With r²SCAN, we obtain for InO (Immm) a density of 5.934 g/cc, a mean NN distance of 2.198 Å, a lattice parameter a of 3.921 Å, a lattice constant b of 3.925 Å, a lattice constant c of 9.514 Å and an average distance from the In site to its 4 nearest neighbors of 2.199 Å.
Calculations on Mg1 O2 Zn1 (P3m1) (1 + 1 superlattice) with r²SCAN yield a density of 4.271 g/cc, a mean NN distance of 1.972 Å, a lattice parameter a of 3.261 Å, a lattice constant c of 5.137 Å, an average nearest-neighbor distance around Zn (CN = 4) of 1.983 Å and an average nearest-neighbor distance around Mg (CN = 4) of 1.967 Å.
With r²SCAN, we obtain for C1 Ca1 P2 (R-3m) a density of 1.751 g/cc, a mean NN distance of 1.966 Å, a lattice parameter a of 4.600 Å, a lattice constant c of 17.70 Å and a d_avg (P site to first-shell neighbours) of 1.633 Å.
With r²SCAN, we obtain for Cd2 Se1 Te3 Zn2 (R3m) a density of 5.598 g/cc, a mean NN distance of 2.670 Å, a lattice parameter a of 4.393 Å, a lattice constant c of 43.52 Å and an average distance from the Zn site to its 4 nearest neighbors of 2.644 Å.
Calculations on BeCu2BrCl3 (Cm) with r²SCAN yield a density of 3.640 g/cc, a mean NN distance of 2.137 Å, a lattice parameter a of 7.649 Å, a lattice constant b of 7.792 Å, a lattice constant c of 6.171 Å and a lattice angle β of the conventional cell of 126.9 degrees.
Calculations on BeCuSn2As4 (I-42m) with r²SCAN yield a density of 5.492 g/cc, a mean NN distance of 2.373 Å, a lattice parameter a of 5.738 Å, a lattice constant c of 11.20 Å and an average distance from the Cu site to its 4 nearest neighbors of 2.386 Å.
With r²SCAN, we obtain for Mg2 Se1 Si1 Te3 (Cm) a density of 3.902 g/cc, a mean NN distance of 2.475 Å, a lattice parameter a of 9.327 Å, a lattice constant b of 9.142 Å, a lattice constant c of 7.026 Å and a lattice angle β of the conventional cell of 130.1 degrees.
With r²SCAN, we obtain for Sr2ZnCdO2S2 (Cm) a density of 4.474 g/cc, a mean NN distance of 2.220 Å, a lattice parameter a of 13.85 Å, a lattice constant b of 3.976 Å, a lattice constant c of 6.058 Å and a lattice angle β of the conventional cell of 91.56 degrees.